With r2SCAN+rVV10, we obtain for CeZr2O6 (Pmmn, #59) an enthalpy of formation of -3.73 eV atom⁻¹. Calculations on MgNi6Sb (Fm-3m) with DFT (r2SCAN) yield an enthalpy of formation of -0.09 eV atom⁻¹. With r2SCAN+rVV10, we obtain for layered perovskite potassium tetrafluoronickelate an enthalpy of formation of -2.77 eV atom⁻¹. Calculations on YNiCd (P-62m, #189) with DFT (r2SCAN) yield an enthalpy of formation of -0.35 eV atom⁻¹. Calculations on Cd3BeTe4 (I-42m, #121) with DFT (r2SCAN) yield an enthalpy of formation of -0.52 eV atom⁻¹. With DFT (r2SCAN), we obtain for NaPdH (P4/mmm) an enthalpy of formation of -0.22 eV atom⁻¹. Calculations on Pt3B (Cmcm, #63) (no spin) with r2SCAN+rVV10 yield an enthalpy of formation of -0.20 eV atom⁻¹. With r2SCAN+rVV10, we obtain for La2P (Fm-3m, #225) an enthalpy of formation of -1.09 eV atom⁻¹. With DFT (r2SCAN), we obtain for anti-K2NiF4-type Ca4As2O an enthalpy of formation of -1.95 eV atom⁻¹. Calculations on KLiZnO2 (I-4m2, #119) with DFT (r2SCAN) yield an enthalpy of formation of -1.68 eV atom⁻¹. With DFT (r2SCAN), we obtain for Pr2Co2Si2I (P21/m, #11) an enthalpy of formation of -0.87 eV atom⁻¹. Calculations on Rb4K4I7Br (P-43m, #215) with r2SCAN+rVV10 yield an enthalpy of formation of -1.71 eV atom⁻¹. With DFT (r2SCAN), we obtain for LiScO2 (lithium scandate) (I41/amd, #141) an enthalpy of formation of -3.26 eV atom⁻¹. With DFT (r2SCAN), we obtain for NdNiC2 (Amm2) an enthalpy of formation of -0.36 eV atom⁻¹. With DFT (r2SCAN), we obtain for TiWAlB6 (R3m) an enthalpy of formation of -0.47 eV atom⁻¹. With r2SCAN+U, we obtain for BaNiTeO6 (P312, #149) an enthalpy of formation of -1.64 eV atom⁻¹.